Q: What does r2SCAN+rVV10 give for a C atom (in C6H17HfN2O; bonded to 2 H, N and C; one of 2 alike) of the adsorbed product of the step O-Hf(NEtMe)3* + H2O → O-Hf(NEtMe)2(OH)* + HNEtMe (earlier: Hf(NEtMe)4 binds at O-H and loses NEtMe as HNEtMe) on hydroxylated (001) face of monoclinic-phase ZrO$_{2}$ bearing 7.5 bridging OH groups per square nanometer (θ = 0.93 nm⁻²) (remark: the product may have lower forms)?
A: The minimum bond distance r$_{min}$(C–H) is 1.09 Å, the C-H bond length (max) is 1.10 Å, the C–N bond length is 1.46 Å, the C–C bond length is 1.53 Å and the vertical distance above the highest heavy atom of the adsorbate-free surface is 2.7 Å.

Q: What does r2SCAN+rVV10 give for a C atom (bonded to 3 H and C; 1.8 Å above the adsorbate-free surface's top heavy atom) of intact adsorbed acetylacetone (enol) on hydroxyl-terminated alpha-Al$_{2}$O$_{3}$(0001) with 5.1 terminal and 5.1 bridging OH groups per square nanometer (θ = 0.73 nm⁻²) (remark: a bond of the surface opens)?
A: The minimum bond distance r$_{min}$(C–H) is 1.09 Å, the C-H bond length (max) is 1.10 Å and the C–C bond length is 1.49 Å.

Task: estimate the r2SCAN+rVV10 result for a C atom (in C3H9Si; bonded to 3 H and Si; one of 3 alike) of reacted SiMe3(OMe) (split into C3H9Si (on N) and CH3O (on Ta)) on TaN(100) (cubic, clean, distorted) (θ = 0.65 nm⁻²) (remark: the thin slab distorts; the surface is metastable, as it has a lower form; other products may be lower).
Answer: minimum bond distance r$_{min}$(C–H) 1.09 Å, C-H bond length (max) 1.10 Å, C–Si bond length 1.87 Å and vertical distance above the highest heavy atom of the adsorbate-free surface 2.7 Å

Task: estimate the r2SCAN+rVV10 result for a C atom (bonded to 3 H and N; one of 8 alike) of intact adsorbed Zr(NMe2)4 on dehydrated a-SiO$_{2}$ surface carrying free OH groups (1.4 per nm²) alongside strained, exposed Si atoms (θ = 0.69 nm⁻²) (remark: one small patch, and a learned potential made the glass; the surface is metastable, as it has a lower form).
Answer: minimum bond distance r$_{min}$(C–H) 1.09 Å, C-H bond length (max) 1.10 Å, C–N bond length 1.46 Å and vertical distance above the highest heavy atom of the adsorbate-free surface 1.9 Å